Relaxed structures from a DFT study of the reaction Si-C + H2 → Si-H + H-C of one molecule with one Si-C bond in hydrogenated amorphous silicon carbonitride (SiCN:H) with 21% H (modelled as Si46N32C26H28)

They can include metastable forms, forms that only their symmetry keeps from distorting, and reference structures, such as a clean host or a free molecule. Many lattices were held, and may come from another functional. Learned potentials proposed many of the starting structures, and made any amorphous part.

A cell of the film with the gas or its products, at a minimum along the reaction's path (26 C, 30 H, 32 N and 46 Si atoms), relaxed in r2SCAN+rVV10:
134
Lattice="11.2786 -0.0256 -0.1867 -0.0251 11.1966 0.0234 -0.1869 0.023 10.8884" pbc="T T T"
N 6.596 1.012 0.208
Si 1.926 2.629 0.228
H 0.174 6.098 0.221
Si 4.723 0.805 0.309
Si 3.679 5.707 0.278
Si 7.102 5.419 0.486
H 2.444 7.973 0.526
C 0.874 1.097 0.625
Si 0.482 4.689 0.588
C 3.484 7.652 0.707
H 1.565 0.282 0.912
Si 9.13 2.948 0.919
N 7.71 3.888 1.007
C 2.332 4.4 1.023
Si 6.99 8.3 1.037
N 7.708 9.908 1.006
H 5.218 4.122 1.059
C 5.291 5.229 1.13
N 10.478 3.994 1.399
N 7.825 6.801 1.421
H 10.567 10.337 1.387
Si 10.76 0.601 1.611
H 4.502 0.82 1.756
H 7.164 3.607 1.819
Si 7.535 0.186 1.859
C 8.988 1.358 1.956
N 5.798 8.493 2.255
H 2.599 1.272 2.359
Si 4.093 8.194 2.412
H 6.05 2.128 2.794
Si 2.662 3.913 2.794
H 5.532 2.656 2.914
Si 5.224 5.458 3.003
C 2.752 2.058 3.09
Si 10.536 4.487 3.055
Si 8.165 6.382 3.105
H 9.483 8.968 3.285
N 9.902 6.076 3.391
N 3.416 9.553 3.388
C -0.013 1.017 3.503
N 6.984 5.092 3.495
N 4.206 6.866 3.478
H 3.671 1.849 3.632
Si 9.601 1.763 3.705
C 1.034 4.149 3.75
N 4.103 4.338 3.695
C 6.773 10.772 3.669
Si 6.593 8.83 3.773
N 9.368 3.484 3.895
Si 1.201 2.252 4.064
C 10.074 8.979 4.212
Si 4.78 10.405 4.299
C 7.65 7.496 4.484
Si 10.788 10.719 4.524
H 7.18 2.708 4.614
Si 7.834 4.01 4.622
Si 10.633 7.187 4.566
Si 2.569 9.601 5.025
H 5.581 2.948 5.124
Si 4.345 7.395 5.124
C 5.418 8.894 5.129
C 9.435 0.689 5.213
N 0.942 6.83 5.174
Si 1.222 5.126 5.294
Si 7.72 0.005 5.36
H 5.925 1.186 5.364
H 10.574 3.753 5.44
Si 4.232 4.619 5.425
C 3.658 11.141 5.535
Si 8.839 8.398 5.582
N 5.206 6.001 5.707
C 0.986 10.387 5.683
N 1.363 2.099 5.768
H 4.15 2.405 5.879
C 4.985 3.113 6.028
Si 6.859 6.379 5.975
Si 2.07 0.606 6.106
N 6.61 1.058 6.109
C 11.139 4.402 6.126
N 2.743 4.991 6.13
C 2.992 8.133 6.132
N 9.823 7.048 6.182
C 7.905 4.88 6.346
C 7.943 9.732 6.524
Si 6.264 9.007 6.713
Si 9.721 5.365 6.823
Si 1.466 7.417 6.807
H 3.594 8.558 6.948
Si 9.805 0.991 7.036
Si 0.734 3.007 7.087
Si 5.935 2.156 7.277
N 6.712 7.454 7.342
Si 4.017 10.983 7.334
H 8.475 1.242 7.561
Si 0.652 10.221 7.562
N 5.118 9.751 7.705
N 10.784 2.168 7.781
N 0.69 8.559 7.843
N 10.291 10.692 7.813
C 2.207 0.151 7.938
Si 2.659 4.956 7.905
N 1.425 6.138 7.982
C 4.67 1.266 8.183
C 2.171 3.237 8.199
Si 8.707 10.002 8.213
Si 7.77 4.372 8.266
H -0.127 8.188 8.328
N 9.496 4.568 8.437
N 7.023 2.773 8.491
H 5.39 9.829 8.671
Si 2.997 1.688 8.755
H 4.389 6.339 8.941
H 1.18 6.507 8.897
H 5.171 0.772 9.013
Si 7.245 7.456 8.99
N 8.749 8.421 8.973
Si 10.239 3.142 9.111
H 1.628 3.531 9.107
H 3.497 8.539 9.119
H 6.024 5.665 9.247
N 7.655 11.057 9.238
H 4.575 4.61 9.335
C 3.849 5.436 9.269
C 7.095 5.654 9.489
Si 7.564 1.567 9.702
H 9.205 8.445 9.89
N 9.07 2.363 10.171
N 0.359 3.535 10.238
C 6.167 8.38 10.19
Si 4.315 8.709 10.337
H 0.392 0.866 10.476
N 3.21 1.827 10.501
Si 6.559 10.334 10.461
N 4.723 10.413 10.629

A cell of the film after the reaction (26 C, 30 H, 32 N and 46 Si atoms), relaxed in r2SCAN+rVV10:
134
Lattice="11.2786 -0.0256 -0.1867 -0.0251 11.1966 0.0234 -0.1869 0.023 10.8884" pbc="T T T"
N 6.591 1.235 -0.054
Si 4.741 0.968 0.21
Si 1.925 2.704 0.196
H 0.24 6.188 0.156
Si 3.688 5.764 0.272
Si 7.113 5.507 0.52
C 0.899 1.156 0.584
Si 0.515 4.778 0.55
H 2.452 8.029 0.583
H 1.609 0.346 0.829
Si 9.177 3.071 0.836
C 3.494 7.71 0.754
N 7.753 3.988 1.03
H 5.251 4.176 1.036
C 2.344 4.456 1.008
C 5.297 5.284 1.124
Si 6.97 8.461 1.117
N 7.539 10.164 1.054
N 10.503 4.108 1.346
H 10.563 10.381 1.295
Si 7.491 0.678 1.415
Si 10.782 0.639 1.546
N 7.81 6.925 1.465
H 4.634 1.115 1.663
C 9.088 1.472 1.796
H 7.281 3.73 1.896
H 2.589 1.264 2.316
H 6.558 1.278 2.392
N 5.79 8.534 2.354
Si 4.085 8.202 2.482
Si 2.651 3.911 2.766
Si 10.517 4.506 3.03
Si 5.205 5.458 2.998
C 2.726 2.047 3.052
Si 8.14 6.409 3.131
H 6.999 11.146 3.243
H 9.397 8.986 3.318
N 9.872 6.083 3.4
C -0.055 0.992 3.483
N 6.96 5.109 3.477
N 4.192 6.851 3.522
N 3.403 9.532 3.466
H 3.649 1.845 3.594
Si 9.555 1.754 3.649
C 1.017 4.143 3.72
N 4.095 4.318 3.662
N 9.332 3.481 3.849
Si 6.537 8.728 3.924
Si 1.175 2.236 4.032
C 6.693 10.567 4.088
C 10.016 8.981 4.229
H 7.093 2.723 4.535
Si 4.768 10.31 4.452
Si 10.75 10.712 4.524
Si 7.797 4.007 4.597
Si 10.602 7.198 4.558
C 7.632 7.441 4.575
H 5.434 2.803 5.049
Si 2.528 9.569 5.073
C 9.395 0.677 5.207
N 0.914 6.847 5.155
Si 4.275 7.313 5.205
Si 1.203 5.14 5.253
C 5.344 8.767 5.258
H 10.555 3.75 5.387
Si 4.204 4.575 5.394
H 5.932 1.09 5.452
Si 8.821 8.386 5.633
C 3.623 11.105 5.591
Si 7.687 11.146 5.568
N 1.352 2.083 5.735
C 0.943 10.374 5.699
N 5.181 5.935 5.758
H 4.029 2.371 5.921
C 4.899 3.043 5.973
Si 6.829 6.354 6.019
Si 2.041 0.589 6.11
C 11.118 4.402 6.069
N 2.722 5.009 6.093
N 6.637 1.087 6.189
N 9.837 7.055 6.2
C 2.927 8.102 6.191
C 7.901 4.876 6.328
C 7.935 9.675 6.644
Si 9.72 5.374 6.787
Si 1.38 7.419 6.825
Si 6.23 8.958 6.803
Si 9.812 1.021 7.032
Si 0.736 3.027 7.033
H 3.528 8.523 7.009
Si 5.89 2.2 7.255
N 6.693 7.412 7.417
Si 3.979 10.983 7.376
H 8.493 1.321 7.566
Si 0.63 10.231 7.585
N 10.799 2.204 7.757
N 5.088 9.758 7.758
N 10.28 10.725 7.833
Si 2.638 4.992 7.875
N 0.647 8.569 7.886
C 2.172 0.169 7.956
N 1.351 6.114 7.965
C 2.166 3.268 8.143
C 4.643 1.292 8.172
Si 7.779 4.426 8.249
H 11.113 8.185 8.203
Si 8.735 9.986 8.272
N 7.002 2.855 8.413
N 9.509 4.633 8.405
Si 2.967 1.726 8.719
H 5.344 9.867 8.722
H 4.369 6.399 8.905
H 1.091 6.453 8.887
H 5.159 0.814 8.997
H 1.613 3.548 9.05
Si 10.263 3.214 9.062
Si 7.251 7.476 9.054
N 8.77 8.422 9.059
C 3.828 5.502 9.246
H 3.48 8.617 9.188
N 7.687 11.09 9.216
H 4.558 4.677 9.308
H 6.035 5.687 9.294
Si 7.591 1.645 9.544
C 7.11 5.683 9.53
H 9.231 8.409 9.973
N 9.062 2.47 10.085
N 0.375 3.613 10.202
C 6.173 8.46 10.241
H 0.396 0.947 10.436
N 3.196 1.926 10.447
Si 4.308 8.799 10.397
Si 6.536 10.388 10.4
N 4.722 10.529 10.626

A cell of the film after the reaction (26 C, 30 H, 32 N and 46 Si atoms), relaxed in r2SCAN+rVV10:
134
Lattice="10.6766 -0.1583 -0.1676 -0.1569 11.6929 0.0446 -0.16 0.0459 11.3852" pbc="T T T"
H 2.25 8.524 0.009
H 2.333 1.406 0.193
Si 6.551 5.227 0.187
C 6.797 11.253 0.256
H 7.615 0.428 0.41
H 1.173 4.645 0.441
N 5.617 6.715 0.485
C 3.891 11.557 0.53
Si 4.723 3.074 0.569
Si 4.045 9.814 0.589
H 1.5 11.168 0.797
H 2.759 9.336 1.097
H 10.467 6.977 1.177
C 9.44 7.36 1.229
H 7.013 3.183 1.376
C 6.197 3.918 1.394
Si 9.419 9.175 1.434
H 9.92 0.594 1.669
N 5.195 9.174 1.747
N 3.919 2.269 1.883
H 8.902 6.724 1.932
Si 5.099 7.45 2.018
H 2.686 8 1.95
Si 6.351 10.484 1.962
Si 4.08 0.558 2.163
Si 1.133 11.193 2.208
H 2.801 6.312 2.281
H 0.531 1.855 2.402
H 5.992 4.187 2.431
N 0.179 9.742 2.434
C 0.098 0.855 2.518
C 3.25 7.276 2.541
C 7.902 9.629 2.477
H 3.964 2.845 2.73
H 6.364 1.03 2.777
H 7.007 6.081 2.757
H 3.865 4.872 2.996
C 5.758 0.164 3.11
H 8.301 10.346 3.218
N 2.602 11.565 3.191
C 6.339 6.756 3.307
Si 7.416 8.318 3.732
H 1.436 4.323 3.778
Si 10.438 8.98 3.831
N 3.95 4.849 4.009
Si 10.282 0.413 4.085
H 8.573 1.949 4.096
H 0.979 8.376 4.213
N 9.083 7.899 4.254
N 8.705 0.987 4.41
Si 2.956 7.675 4.365
H 1.454 1.956 4.67
Si 5.245 5.856 4.682
N 10.026 10.41 4.662
Si 2.352 4.921 4.787
N 6.445 9.166 4.918
Si 2.983 11.195 4.858
H 6.217 2.088 4.967
Si 5.879 0.639 5.059
C 3.276 9.385 5.092
N 0.678 1.609 5.232
N 1.807 6.571 5.158
N 4.397 7.209 5.194
H 7.481 6.611 5.576
Si 4.907 8.745 5.62
N 4.267 0.495 5.777
Si 8.743 7.308 5.845
N 1.749 11.133 6.026
Si 8.637 0.865 6.134
H 2.105 2.949 6.136
H 9.448 3.029 6.154
C 2.479 3.948 6.337
Si 9.961 9.855 6.331
C 5.522 5.212 6.424
C 7.068 -0.043 6.479
Si 0.819 7.045 6.515
Si 6.972 9.75 6.485
H 6.478 4.703 6.615
N 9.892 6.261 6.575
N 0.618 8.788 6.573
Si 2.144 9.584 6.557
Si 1.032 0.698 6.661
N 8.814 2.484 6.741
C 10.048 -0.116 6.945
C 8.514 8.865 6.918
Si 4.256 3.963 7.054
H 7.607 6.044 7.261
C 5.508 8.887 7.392
Si 4.116 0.988 7.563
N 4.931 2.495 7.723
Si 5.489 6.864 7.704
Si 2.004 4.686 8.032
C 2.167 0.972 8.198
C 1.375 6.412 8.166
C 7.241 6.532 8.158
Si 6.932 0.348 8.328
Si 10.155 5.989 8.336
C 2.744 9.49 8.328
Si 8.911 2.733 8.448
N 3.599 4.584 8.465
Si 8.1 8.069 8.566
Si 9.807 -0.08 8.741
N 9.085 4.47 8.745
Si 4.538 9.818 8.735
N 7.353 1.997 8.893
C 5.01 11.622 8.88
Si 1.835 10.95 8.979
N 10.115 1.59 9.128
Si 2.495 7.678 9.114
N 8.051 11.082 9.142
Si 5.847 2.759 9.285
N 1.244 3.812 9.297
Si 7.608 5.2 9.341
C 4.338 6.941 9.252
Si 1.137 2.102 9.429
C 9.628 7.465 9.41
N 0.25 10.621 9.451
C 6.02 4.471 9.844
Si 4.335 5.17 9.813
C 7.19 8.446 10.211
Si -0.116 9.092 10.271
Si 5.44 7.868 10.489
N 4.513 9.309 10.461
Si 7.737 10.184 10.602
Si 5.201 0.354 10.749
N 5.146 2.068 10.698
C 1.454 8.107 10.653
Si 8.533 7.254 10.943
Si 1.893 3.86 10.967
N 7.931 5.681 10.969
N 1.675 2.16 11.05
H 1.085 7.168 11.089
N 3.544 4.367 11.188
N 9.367 9.775 11.196

A cell of the film with the gas or its products, at a minimum along the reaction's path (26 C, 30 H, 32 N and 46 Si atoms), relaxed in r2SCAN+rVV10:
134
Lattice="10.6766 -0.1583 -0.1676 -0.1569 11.6929 0.0446 -0.16 0.0459 11.3852" pbc="T T T"
H 2.244 1.463 0.24
Si 6.619 5.194 0.192
H 1.861 7.656 0.167
Si 3.74 9.576 0.203
C 6.703 11.192 0.203
C 3.698 11.373 0.356
H 7.456 0.379 0.476
Si 4.749 3.028 0.518
H 1.243 4.729 0.455
N 5.68 6.683 0.457
H 1.399 11.238 0.81
C 9.524 7.381 1.266
H 7.045 3.124 1.356
C 6.225 3.857 1.374
H -0.099 7.232 1.399
Si 9.355 9.196 1.434
N 4.905 9.069 1.555
H 9.819 0.735 1.721
N 3.916 2.172 1.773
H 2.61 7.668 1.828
Si 6.149 10.331 1.819
H 2.098 9.352 1.863
Si 3.973 0.454 2.044
H 9.016 6.723 1.968
Si 5.039 7.365 1.959
H 2.722 9.578 2.213
Si 1.012 11.3 2.216
H 6.013 4.107 2.416
H 2.84 6.084 2.414
C 7.752 9.544 2.381
C 0.022 0.974 2.537
H 0.462 1.973 2.45
C 3.222 7.102 2.521
N 0.046 9.868 2.465
H 6.279 0.863 2.633
H 3.95 2.689 2.657
H 6.994 6.071 2.725
C 5.648 0.027 2.992
H 3.933 4.734 3.063
H 8.066 10.361 3.066
N 2.506 11.642 3.171
C 6.325 6.739 3.283
Si 7.408 8.284 3.713
H 1.465 4.339 3.808
Si 10.404 9.031 3.841
Si 10.259 0.462 4.111
H 8.557 1.99 4.121
N 3.989 4.798 4.075
H 0.971 8.43 4.15
Si 2.953 7.682 4.331
N 9.081 7.919 4.255
N 8.679 1.021 4.419
H 1.421 2.03 4.688
Si 5.263 5.861 4.689
N 9.997 10.451 4.685
H 6.236 2.016 4.795
Si 2.376 4.942 4.82
Si 2.969 11.238 4.816
N 6.481 9.155 4.897
Si 5.875 0.586 4.982
C 3.294 9.418 5.042
N 4.404 7.228 5.136
N 1.824 6.599 5.175
N 0.664 1.651 5.256
H 7.556 6.583 5.6
Si 4.928 8.753 5.572
N 4.274 0.523 5.724
Si 8.8 7.317 5.864
N 1.761 11.174 6.005
Si 8.639 0.882 6.143
H 2.124 3.006 6.223
H 9.472 3.024 6.152
Si 9.995 9.892 6.35
C 7.084 -0.059 6.449
C 2.503 4.011 6.385
C 5.572 5.279 6.449
Si 2.181 9.636 6.547
Si 7.016 9.733 6.464
H 6.525 4.755 6.621
N 9.974 6.304 6.631
Si 0.89 7.1 6.563
N 0.66 8.834 6.559
Si 1.056 0.733 6.674
N 8.814 2.51 6.739
C 8.568 8.873 6.937
C 10.073 -0.085 6.963
Si 4.303 4.012 7.067
H 7.716 6.049 7.306
C 5.555 8.865 7.334
Si 4.144 1.031 7.505
N 4.983 2.525 7.679
Si 5.595 6.899 7.727
Si 2.073 4.761 8.075
C 2.209 1.037 8.181
C 1.472 6.505 8.241
C 7.36 6.556 8.2
Si 6.968 0.352 8.307
C 2.8 9.555 8.301
Si 8.945 2.753 8.446
Si 10.259 6.028 8.395
N 3.664 4.595 8.5
Si 8.262 8.084 8.616
Si 4.612 9.833 8.616
Si 9.86 -0.049 8.757
N 9.155 4.482 8.765
C 5.031 11.637 8.787
N 7.387 1.994 8.883
N 10.152 1.632 9.119
Si 1.951 11.044 9.079
N 8.094 11.099 9.141
Si 2.628 7.79 9.187
Si 5.872 2.733 9.272
N 1.281 3.881 9.311
C 4.442 6.954 9.262
Si 1.168 2.166 9.415
Si 7.681 5.194 9.366
C 9.826 7.518 9.516
N 0.333 10.707 9.495
Si 4.414 5.188 9.836
C 6.09 4.442 9.856
C 7.315 8.428 10.241
N 4.712 9.361 10.306
Si 0.077 9.223 10.409
Si 5.566 7.877 10.466
Si 7.773 10.195 10.592
Si 5.127 0.249 10.658
N 5.113 1.993 10.65
C 1.929 8.553 10.889
N 1.672 2.224 11.047
Si 1.931 3.915 10.977
N 8.005 5.677 10.996
Si 8.649 7.24 10.979
N 3.599 4.374 11.195
N 9.41 9.839 11.226

A cell of the film after the reaction (26 C, 30 H, 32 N and 46 Si atoms), relaxed in r2SCAN+rVV10:
134
Lattice="10.6766 -0.1583 -0.1676 -0.1569 11.6929 0.0446 -0.16 0.0459 11.3852" pbc="T T T"
Si 3.627 9.479 0.055
Si 6.549 5.185 0.234
H 1.845 7.493 0.159
C 6.551 11.172 0.19
H 7.256 0.412 0.387
H 1.181 4.778 0.377
H 1.491 1.652 0.529
Si 4.682 2.973 0.544
N 5.607 6.7 0.486
H 1.605 11.074 0.963
H 4.137 11.631 1.223
H 7.009 3.113 1.341
H 10.543 7.04 1.272
C 9.493 7.358 1.298
C 6.168 3.821 1.385
N 4.768 9.187 1.529
Si 9.366 9.18 1.468
H 9.949 0.643 1.746
N 3.887 2.22 1.914
Si 6.091 10.365 1.852
H 8.977 6.705 2.001
Si 4.932 7.459 1.951
H 2.546 8.057 2.009
H 2.593 6.343 2.318
Si 1.14 11.188 2.332
H 5.954 4.028 2.437
C 7.726 9.556 2.389
Si 4.141 0.597 2.454
H 0.564 1.893 2.536
C 3.105 7.285 2.55
N 0.108 9.785 2.497
C 0.141 0.882 2.58
H 6.883 6.127 2.641
H 3.822 2.895 2.685
H 6.465 0.854 2.827
H 3.831 4.914 2.965
H 8.028 10.365 3.091
C 5.785 0.069 3.215
C 6.249 6.781 3.253
N 2.6 11.58 3.316
Si 7.382 8.277 3.713
H 1.404 4.316 3.812
Si 10.403 8.965 3.875
N 3.924 4.839 3.977
Si 10.323 0.4 4.158
H 8.686 1.996 4.183
H 0.95 8.351 4.217
N 9.051 7.88 4.262
Si 2.924 7.67 4.397
N 8.761 1.014 4.452
H 1.516 1.903 4.746
Si 5.228 5.838 4.651
N 10.016 10.393 4.716
Si 2.347 4.914 4.798
N 6.465 9.122 4.915
H 6.27 2.025 4.981
Si 3.005 11.158 4.951
Si 5.942 0.578 5.11
C 3.295 9.359 5.124
N 1.797 6.554 5.198
N 4.377 7.174 5.178
N 0.729 1.576 5.304
H 7.522 6.551 5.613
Si 4.928 8.693 5.609
N 4.308 0.476 5.787
Si 8.776 7.269 5.875
N 1.773 11.096 6.094
Si 8.699 0.838 6.178
H 2.139 2.953 6.183
H 9.481 3.01 6.229
C 2.535 3.952 6.341
C 5.587 5.201 6.392
Si 10.007 9.834 6.388
H 6.549 4.688 6.541
Si 7.028 9.684 6.479
C 6.993 11.586 6.517
Si 0.857 7.033 6.584
N 0.641 8.762 6.594
Si 2.173 9.546 6.612
Si 1.089 0.671 6.75
N 9.939 6.238 6.65
N 8.847 2.455 6.805
Si 4.326 3.945 7.049
C 8.567 8.817 6.957
C 9.941 11.549 7.054
H 7.726 5.955 7.338
C 5.584 8.791 7.346
Si 4.145 0.98 7.537
N 4.996 2.472 7.705
Si 5.598 6.822 7.712
Si 2.084 4.689 8.036
C 2.223 0.973 8.235
C 1.449 6.418 8.246
C 7.352 6.474 8.217
Si 7.005 0.3 8.312
C 2.804 9.454 8.308
Si 10.239 5.963 8.424
Si 8.949 2.686 8.516
N 3.674 4.545 8.469
Si 8.246 8.019 8.63
Si 4.614 9.751 8.587
C 5.083 11.565 8.706
N 9.15 4.421 8.84
N 7.378 1.938 8.941
Si 9.735 11.557 8.852
N 10.153 1.554 9.184
C 4.44 6.876 9.247
Si 2.619 7.707 9.171
Si 2.053 10.962 9.204
N 8.102 11.047 9.181
Si 5.848 2.668 9.312
N 1.316 3.793 9.276
Si 1.17 2.091 9.449
Si 7.661 5.133 9.417
C 9.802 7.455 9.542
N 0.363 10.635 9.544
Si 4.395 5.118 9.827
C 6.066 4.375 9.904
C 7.3 8.38 10.25
N 4.715 9.278 10.284
Si 5.557 7.81 10.447
Si 0.06 9.16 10.421
Si 5.007 0.17 10.497
Si 7.727 10.152 10.62
N 5.008 1.912 10.664
C 3.089 11.213 10.775
C 1.892 8.404 10.899
Si 1.878 3.918 10.955
N 7.941 5.657 11.043
Si 8.623 7.208 11.009
N 1.635 2.228 11.111
N 3.555 4.329 11.192
H 2.702 0.272 11.282
N 9.379 9.806 11.257

A cell of the film with the gas or its products, at a minimum along the reaction's path (26 C, 30 H, 32 N and 46 Si atoms), relaxed in r2SCAN+rVV10:
134
Lattice="11.2932 -0.0652 0.0186 -0.0687 11.1147 0.2766 0.0202 0.2723 11.0325" pbc="T T T"
N 8.796 1.513 0.206
C 5.462 1.384 0.43
N 8.232 5.769 0.438
Si 1.445 2.706 0.488
N 2.643 10.932 0.542
Si 6.914 9.086 0.631
C 5.224 9.775 0.706
Si 9.875 2.807 0.802
C 4.533 4.436 0.831
Si 2.91 5.406 0.901
N 11.052 10.817 0.895
H 10.803 7.253 0.99
Si 4.301 8.188 1.149
N 11.185 6.334 1.203
H 9.171 8.901 1.288
C 8.507 9.782 1.323
C 5.977 7.293 1.398
N 0.079 2.275 1.503
Si 4.551 2.683 1.503
C 2.796 2.2 1.585
Si 5.704 0.06 1.764
Si 2.767 0.403 1.93
Si 5.615 5.335 1.927
H 10.564 4.225 2.135
Si 8.347 5.302 2.118
Si 11.285 0.562 2.182
C 9.557 3.872 2.29
N 6.964 4.33 2.317
H 2.466 2.697 2.507
N 7.027 0.284 2.688
N 3.495 8.278 2.707
C 2.236 5.7 2.818
Si 0.374 6.179 2.809
N 1.413 0.066 2.933
Si 8.418 10.655 3.028
N 8.016 6.788 3.087
C 4.178 11.065 3.13
C 5.04 2.7 3.337
Si 6.297 7.292 3.274
C 9.904 0.685 3.357
H 11.197 4.856 3.372
C 5.007 5.943 3.497
Si 6.819 3.201 3.639
Si 9.759 2.57 3.662
Si 3.446 6.831 3.662
H 1.764 3.145 3.941
Si 4.091 9.415 3.852
C 10.725 7.246 4.052
H 11.183 8.244 4.134
N 5.759 8.756 4.109
Si 4.583 1.111 4.27
N 8.182 2.501 4.307
Si 2.173 4.51 4.308
Si 4.813 4.302 4.352
Si 8.862 7.562 4.374
C 8.562 9.501 4.605
Si 1.757 10.988 4.914
N 6.327 4.142 4.968
N 2.821 9.599 5.079
Si 6.741 9.74 5.189
C 5.888 0.245 5.347
C 2.988 1.182 5.3
H 2.578 2.179 5.433
N 10.483 2.971 5.355
N 1.05 5.144 5.354
Si 9.682 10.927 5.355
N 3.542 4.416 5.453
N 3.416 7.095 5.457
H 6.694 0.954 5.557
Si 0.017 6.512 5.591
N 7.933 6.733 5.669
Si 8.827 2.588 5.904
H 0.249 0.909 6.013
Si 7.045 5.201 5.986
C 0.181 10.963 5.972
H 3.232 0.825 6.313
Si 2.559 8.377 6.271
N 8.89 0.836 6.398
Si 0.233 4.053 6.397
H 7.712 7.408 6.408
H 6.732 9.071 6.522
N 8.15 4.022 6.586
Si 3.872 5.799 6.558
C 0.83 7.824 6.571
H 5.342 11.168 6.6
H 0.064 8.573 6.788
H 0.351 10.417 6.906
N 5.666 5.706 7.02
C 10.653 5.472 7.101
Si 9.212 4.623 7.738
N 1.15 3.555 7.944
Si 0.778 6.507 7.866
H 6.858 7.77 8.023
Si 8.848 1.03 8.134
C 2.655 5.973 8.083
C 3.125 8.786 8.073
H 6.026 9.965 8.125
H 4.223 8.786 8.158
C 9.651 2.733 8.329
Si 6.597 6.362 8.325
H 2.821 9.821 8.294
H 4.524 3.324 8.355
H 6.466 0.935 8.545
N 8.189 5.63 8.691
H 5.935 9.928 8.863
N 7.321 1.196 9.03
Si 2.482 4.377 8.964
H 4.262 0.378 9.154
H 9.026 2.854 9.217
Si 11.266 2.988 9.154
N 4.151 3.758 9.204
H 10.409 10.548 9.193
Si 2.531 7.476 9.344
N 9.563 11.023 9.505
C 0.633 7.142 9.559
H 8.127 8.756 9.628
H 1.029 10.588 9.609
H 11.251 7.935 9.68
N 5.877 6.157 9.853
N 1.038 2.031 10.095
Si 5.389 4.504 10.225
Si 8.414 4.869 10.225
N 7.005 3.756 10.328
N 7.403 8.489 10.282
C 10.273 4.286 10.407
Si 1.183 0.353 10.522
H 4.316 6.945 10.539
Si 4.377 0.309 10.633
Si 7.143 2.053 10.56
C 1.762 4.692 10.815
Si 0.215 5.751 10.759
Si 6.942 7.01 10.948
C 3.386 7.325 11.013
Si 9.459 11.276 11.255

A cell of the film after the reaction (26 C, 30 H, 32 N and 46 Si atoms), relaxed in r2SCAN+rVV10:
134
Lattice="11.2932 -0.0652 0.0186 -0.0687 11.1147 0.2766 0.0202 0.2723 11.0325" pbc="T T T"
N 8.799 1.557 0.213
C 5.464 1.446 0.419
N 8.262 5.862 0.378
Si 1.438 2.775 0.58
Si 6.931 9.161 0.597
N 2.672 10.996 0.57
C 5.245 9.842 0.709
Si 9.879 2.839 0.826
C 4.549 4.516 0.794
Si 2.912 5.469 0.948
N 11.077 10.855 0.911
Si 4.317 8.259 1.141
H 10.838 7.295 1.181
C 6.005 7.356 1.335
H 9.179 8.935 1.281
C 8.524 9.823 1.326
N 11.121 6.332 1.352
Si 4.58 2.758 1.488
N 0.076 2.303 1.579
C 2.825 2.27 1.635
Si 5.733 0.12 1.761
Si 5.674 5.405 1.86
Si 2.812 0.465 1.96
H 10.617 4.279 2.11
Si 8.409 5.39 2.063
Si 0.028 0.634 2.191
N 7.031 4.38 2.195
C 9.609 3.948 2.291
N 7.079 0.383 2.643
H 2.521 2.756 2.572
N 3.536 8.356 2.705
C 2.298 5.738 2.877
Si 0.439 6.158 2.909
N 1.463 0.109 2.961
N 8.085 6.875 3.044
Si 8.445 10.709 3.032
Si 6.366 7.372 3.205
C 4.225 11.116 3.156
C 5.134 2.754 3.319
C 9.951 0.703 3.375
C 5.08 6.021 3.441
Si 6.94 3.231 3.524
H -0.019 4.894 3.462
Si 9.875 2.617 3.633
Si 3.51 6.903 3.631
Si 4.132 9.461 3.882
H 1.992 3.215 4.065
C 10.857 7.277 4.101
H 0.075 8.317 4.13
N 5.826 8.807 4.087
N 8.276 2.516 4.247
Si 4.667 1.164 4.278
Si 4.984 4.372 4.294
Si 9 7.625 4.317
Si 2.346 4.593 4.426
C 8.62 9.538 4.598
N 6.551 4.295 4.78
Si 1.817 11.038 4.947
N 2.849 9.626 5.122
Si 6.804 9.739 5.216
C 5.977 0.278 5.344
C 3.076 1.221 5.328
N 10.573 3.012 5.36
N 3.538 7.187 5.422
Si 9.742 10.95 5.356
H 6.796 0.978 5.527
H 2.668 2.213 5.503
N 3.792 4.529 5.484
N 1.193 5.181 5.471
N 8.26 6.72 5.613
Si 0.101 6.517 5.663
Si 8.907 2.571 5.839
Si 7.354 5.223 5.849
H 0.281 0.981 5.993
C 0.238 11.024 5.99
H 3.338 0.833 6.327
Si 2.591 8.388 6.328
N 8.951 0.863 6.399
Si 4.396 5.977 6.361
Si 0.308 4.1 6.464
H 8.292 7.23 6.5
H 0.096 8.702 6.491
H 6.757 9.072 6.545
N 8.216 3.94 6.578
H 5.455 11.216 6.612
C 0.805 7.886 6.652
N 6.06 5.77 6.84
H 0.404 10.513 6.947
C 10.617 5.492 7.112
H 2.469 6.127 7.459
H 4.069 6.344 7.716
Si 9.244 4.539 7.752
N 1.164 3.548 7.985
H 7.091 7.815 7.991
Si 8.874 1.051 8.143
Si 0.376 6.74 8.082
C 3.054 8.835 8.16
H 4.363 3.57 8.258
Si 6.776 6.409 8.255
H 2.728 9.883 8.261
C 9.677 2.726 8.404
H 4.137 8.856 8.377
H 6.477 0.974 8.528
C 2.062 6.119 8.455
N 8.276 5.61 8.675
N 7.333 1.2 9.031
N 4.067 3.99 9.144
Si 2.341 4.479 9.088
H 4.275 0.405 9.152
Si 11.285 3.013 9.203
H 10.428 10.562 9.218
H 9.087 2.824 9.315
Si 2.251 7.658 9.497
N 9.584 11.046 9.522
H 8.137 8.891 9.586
H 1.068 10.686 9.619
N 5.929 6.244 9.744
C 0.305 7.41 9.783
N 1.059 2.104 10.177
Si 5.379 4.618 10.161
Si 8.424 4.899 10.223
H 10.902 8.115 10.153
N 7.403 8.601 10.22
N 6.985 3.809 10.283
C 10.27 4.317 10.444
H 4.169 7.048 10.448
Si 7.14 2.105 10.543
Si 1.214 0.418 10.554
Si 4.395 0.363 10.635
C 1.697 4.77 10.942
Si 0.13 5.827 10.867
Si 6.965 7.101 10.867
C 3.31 7.415 11.052
Si 9.478 11.316 11.268
